Calculated properties

revTPSS predicts that trigonal CGaHfW (P-3m1, No. 164) (remark: doubtful: it includes the strain energy of another functional's geometry) has an energy of formation of -0.45 eV/atom. DFT (PBEsol) predicts that tetragonal Li2MgS4Sb (I-42m, No. 121) has a calculated band gap of 0.00 eV. HSE12 gives cubic ordered Mg0.25Cd0.75O (P-43m, No. 215) (+0.75% uniaxial strain along [110]) a calculated smallest direct gap of 2.247 eV, an energy relative to the unstrained cell of 0.198 meV/atom and a uniaxial stress, positive in tension of 0.564 GPa. DFT-LDA gives ScZnGaIn (Pmmm) an energy of formation of -0.46 eV/atom.